DFT results

| Formula | Space group | System | Theory | Remark | Calculated band gap Eg [eV] | experimental value |
|---|---|---|---|---|---|---|
| ordered ZnS₀.₅Se₀.₅ | #160 | +1.6% uniaxial strain along [0001], other dimensions held | HSE06@PBE | - | 2.5 | - |
| HfTiO4 | Pmmm | -3.6% uniaxial strain along [100] | rev-vdW-DF2 | - | 1.9 | HfTiO4 (orthorhombic, Pbcn): optical gap = 3.42 eV (film, annealed, indirect allowed transition, XPS Hf:Ti 0.38:0.62, optical absorption) |
| SnSF₂ | #123 | - | PBEsol | - | 0.0 | - |
| MgZnO2 | I-42d | - | HSE06@PBE | - | 3.7 | Mg0.5Zn0.5O (alloy): band gap = 4.5 eV (film) |
| K3TeF | Pm-3m | -1.2% biaxial strain in the (001) plane | HSE06@PBE | - | 3.4 | - |
| PbSnSSe | #160 | +0.8% biaxial strain in the (0001) plane | r2SCANh | doubtful: the step to a band edge, which was taken from another method's bands, may not hold here | 0.0 | - |
| SrHfO₃ | #160 | - | HSE06 | - | 5.3 | SrHfO3 (cubic perovskite, Pm-3m): band gap = 6.1 eV |
| ordered Mg₀.₅Cd₀.₅Br₂ | - | 2D form | HSE03 | - | 4.5 | - |